Computed values

Formula; Symmetry; System; Theory; Remark; E_rel (reference: R3 ordering, 71% unlike pairs) [meV/atom]
LiBi₂NbO₆; #146; R3 order with 40% unlike pairs; HSE12s; doubtful: it includes the strain energy of another functional's geometry; 69.81